Formula	Method	h_Mg above the clean-surface top atomic plane [angstrom]	off-site relaxation distance of magnesium [angstrom]	Mg–Mo NN distance [angstrom]	Atoms-in-molecules (AIM) charge of magnesium [e]	Largest host-lattice atomic displacement u_max [angstrom]
Mg in place of one Mo atom in the top plane of the Mo(111) surface	rev-vdW-DF2	0.48	0.48	2.87	1.17	0.08